Computed values

* TiO$_2$ (anatase, (101) surface, no adsorbates), ordered monolayer of the carboxylic acid C7HF5O2 (R-COOH → RCOO* + H*, R = pentafluorophenyl, H* on a surface anion): rev-vdW-DF2 (remark: this kind of calculation missed its lab check) SAM packing density with the lowest energy per adsorbate (2.07 vs 2.58 vs 3.45) 2.58 molecules/nm²
* bare Pd(111), ordered monolayer of the carboxylic acid C7H6O2 (R-COOH → RCOO* + ½ H2, R = phenyl): rev-vdW-DF2 (remark: this kind of calculation missed its lab check; r2SCAN+rVV10's magnetism here may be an artefact; at one density or more, without spin, though the layer may be magnetic) SAM packing density with the lowest energy per adsorbate (3.81 vs 4.36 vs 5.09) 5.09 molecules/nm²
* pristine (-111) facet of monoclinic-phase ZrO$_2$, ordered monolayer of the sulfonic acid C6H6O3S (R-SO3H → RSO3* + H*, R = phenyl, H* on a surface anion): r2SCAN+rVV10 on rev-vdW-DF2 geometries (remark: this kind of calculation missed its lab check) energetically most favourable coverage on a per-molecule basis, of 2.25 and 4.51 2.25 molecules/nm²
* pristine ZrN(100), ordered monolayer of the carboxylic acid C13H26O2 (R-COOH → RCOO* + ½ H2, R = dodecyl): BEEF-vdW on rev-vdW-DF2 geometries (remark: this kind of calculation missed its lab check) SAM packing density with the lowest energy per adsorbate (3.18 vs 3.82 vs 4.77) 3.18 molecules/nm²
* bare WC(0001), ending in W, ordered monolayer of the thiol C6H6S (R-SH → RS* + ½ H2, R = phenyl): optB88-vdW on rev-vdW-DF2 geometries (remark: this kind of calculation missed its lab check; at one density or more, a ring has leant over, and binds through its carbons) SAM packing density with the lowest energy per adsorbate (3.42 vs 3.9 vs 4.55) 3.90 molecules/nm²
* bare CoSi2(111), ending in a Si-Co-Si trilayer, ordered monolayer of the phosphonic acid C12H27O3P (R-PO(OH)2 → RPO3H* + ½ H2, R = dodecyl): optB88-vdW on rev-vdW-DF2 geometries (remark: this kind of calculation missed its lab check; at one density or more, a proton has passed between the heads, so the equation gives their average form; at one density or more, includes a rearrangement of the surface) energetically most favourable coverage on a per-molecule basis, of 3.28 and 4.1 3.28 molecules/nm²
* adsorbate-free hexagonal-phase La$_2$O$_3$(0001), ordered monolayer of the thiol C4H10S (R-SH → RS* + H*, R = butyl, H* on a surface anion): BEEF-vdW on rev-vdW-DF2 geometries (remark: this kind of calculation missed its lab check; at one density or more, includes a rearrangement of the surface) SAM packing density with the lowest energy per adsorbate (2.99 vs 3.74 vs 4.99) 3.74 molecules/nm²
* (111) face of bare nickel, ordered monolayer of the thiol C18H38S (R-SH → RS* + ½ H2, R = octadecyl): optB88-vdW on rev-vdW-DF2 geometries (remark: this kind of calculation missed its lab check) SAM packing density with the lowest energy per adsorbate (3.85 vs 4.81 vs 5.5) 5.50 molecules/nm²
* pristine GaN(10-10), ordered monolayer of the thiol C11H24OS (R-SH → RS* + H*, R = 11-hydroxyundecyl, H* on a surface anion): r2SCAN+rVV10 on rev-vdW-DF2 geometries (remark: this kind of calculation missed its lab check) SAM packing density with the lowest energy per adsorbate (2.43 vs 3.04 vs 4.06) 4.06 molecules/nm²
* (110) face of bare tantalum, ordered monolayer of the phosphonic acid C18H39O3P (R-PO(OH)2 → RPO3* + H2, R = octadecyl): rev-vdW-DF2 (remark: this kind of calculation missed its lab check) SAM packing density with the lowest energy per adsorbate (3.72 vs 4.35 vs 5.21) 3.72 molecules/nm²
* unpassivated (110) face of rutile-structured SnO$_2$, ordered monolayer of the carboxylic acid C13H23F3O2 (R-COOH → RCOO* + H*, R = 12,12,12-trifluorododecyl, H* on a surface anion): r2SCAN+rVV10 on rev-vdW-DF2 geometries (remark: this kind of calculation missed its lab check; sensitive to the slab's thickness; at one density or more, not every molecule is bonded to the surface; at one density or more, protons moved, so the layer isn't quite the equation's product) SAM packing density with the lowest energy per adsorbate (2.33 vs 3.11 vs 4.66) 2.33 molecules/nm²
* bare RuO2(110), ordered monolayer of the sulfonic acid C12H26O3S (R-SO3H → RSO3* + H*, R = dodecyl, H* on a surface anion): r2SCAN+rVV10 on rev-vdW-DF2 geometries (remark: this kind of calculation missed its lab check; r2SCAN+rVV10's magnetism here may be an artefact; at one density or more, not every molecule is bonded to the surface; at one density or more, protons moved, so the layer isn't quite the equation's product; at one density or more, without spin, though the layer may be magnetic) SAM packing density with the lowest energy per adsorbate (2.55 vs 3.4 vs 5.1) 2.55 molecules/nm²
* (0001) face of bare ruthenium, ordered monolayer of the carboxylic acid C8H8O2 (R-COOH → RCOO* + ½ H2, R = benzyl): rev-vdW-DF2 (remark: this kind of calculation missed its lab check) SAM packing density with the lowest energy per adsorbate (3.17 vs 3.97 vs 4.54) 3.97 molecules/nm²
* (111) face of bare aluminum, ordered monolayer of C6H6O (R-OH → RO* + ½ H2, R = phenyl): rev-vdW-DF2 (remark: this kind of calculation missed its lab check) SAM packing density with the lowest energy per adsorbate (3.63 vs 4.15 vs 4.84) 4.84 molecules/nm²
* (111) face of bare gold, ordered monolayer of the phosphonic acid C11H25O4P (R-PO(OH)2 → RPO3H* + ½ H2, R = 11-hydroxyundecyl): rev-vdW-DF2 (remark: this kind of calculation missed its lab check; without the herringbone reconstruction) SAM packing density with the lowest energy per adsorbate (3.43 vs 3.92 vs 4.58) 4.58 molecules/nm²
* (111) face of bare rhodium, ordered monolayer of the phosphonic acid C10H6F17O3P (R-PO(OH)2 → RPO3* + H2, R = 1H,1H,2H,2H-perfluorodecyl): optB88-vdW on rev-vdW-DF2 geometries (remark: this kind of calculation missed its lab check) SAM packing density with the lowest energy per adsorbate (2.3 vs 2.68 vs 3.22) 3.22 molecules/nm²
* pristine RuAl(110), ordered monolayer of the alkyne C8H6 (R-C≡CH → RCC* + ½ H2, R = phenyl): BEEF-vdW on rev-vdW-DF2 geometries (remark: this kind of calculation missed its lab check; r2SCAN+rVV10's magnetism here may be an artefact) energetically most favourable coverage on a per-molecule basis, of 3.19 and 3.99 3.99 molecules/nm²
* (111) face of bare platinum, ordered monolayer of the phosphonic acid C4H11O3P (R-PO(OH)2 → RPO3H* + ½ H2, R = butyl): optB88-vdW on rev-vdW-DF2 geometries (remark: this kind of calculation missed its lab check; at one density or more, includes a rearrangement of the surface) SAM packing density with the lowest energy per adsorbate (3.75 vs 4.28 vs 5) 3.75 molecules/nm²